DFT results

1. C3Si2Ti in Imm2: PET-OMat-S+D3(BJ) (machine-learned potential) bulk modulus B0 195 GPa
2. NbSe4V in C2/m: rVV10 mean atomic volume 22.2 A^3/atom
3. CaGaIr2Y(010) in Imm2, 8.6 Å thick film: DFT-r2SCAN (remark: doubtful) N(E) within ~0.2 eV of EF 0.480 states/eV per atom
4. Os3RuTa4 in C2: DFT-r2SCAN mass per unit volume 18.03 g/cm^3, mean distance to the closest neighbouring atom 2.695 Å, cell parameter a 5.431 Å, b 9.221 Å, lattice parameter c 5.435 Å, lattice parameter β (conventional cell) 109.2 °
5. As3Ga2In in P-4m2, neutral Ga on the As site (Ga(As)) (site 2 of 3), 24-site supercell: DFT-r2SCAN mean outward relaxation of the nearest neighbours around the defect 0.013 Å, maximum displacement of a host atom from its unrelaxed position 0.084 Å
6. Ca3Sn(0001) in P63/mmc, 8.3 Å thick film: r2SCAN+D3(BJ) γ_surf 0.83 J/m2
7. Ba2InSe4 in P21/m: DFT-r2SCAN ΔEf -1.61 eV atom⁻¹
8. CaV3O8 in C2/m: vdW-DF2 N(E) within ~0.4 eV of EF 0.295 states/eV per atom, spin polarisation near the Fermi level 84.77 %, maximum local spin moment 0.832 Bohr magnetons
9. SSeZr in Pmn21, sheet, thickness of 5 layers: HSE06+D3 (remark: doubtful: the cell may not be fully relaxed) calculated bandgap 1.34 eV; vs measured: SSeZr (P-3m1): band gap 1.46 eV (single crystal, n-type, approximate)
10. PdAuBi6 in R-3, (11-20) surface, 3.5 Å film: DFT-HSE06 (remark: doubtful) N(E) within ~0.2 eV of EF 0.471 states/eV per atom
11. orthorhombic GdO3V: PET-OMat-S (machine-learned potential) (remark: not the ground state) bulk modulus B0 180 GPa
12. As2O3 in C2, sheet, 1L: rVV10 hole effective mass mh* harmonically averaged over directions 1.361 m_e
13. RhSn4 in Ccce, (010) surface, 11.5 Å film: mTASK work function φ 4.07 eV
14. PbSSnTe in P21/m: PET-OMAD-S (machine-learned potential) (remark: without LO-TO splitting) highest-frequency Γ mode without LO–TO splitting 160 cm⁻¹
15. S10Sn3Zr2 in P-3m1: DD-RSH-CAM calculated largest Eg near the Fermi energy 2.013 eV, calculated E_LUMO − E_HOMO 2.013 eV
16. Heusler Co2FeGa, Sn-on-Ga substitution (Sn(Ga)), substitution level 1/8: DFT-PBEsol cell parameter a 5.673 Å, avg. dopant–NN distance (8 neighbors) 2.517 Å, relative change in mean atomic volume 1.921 %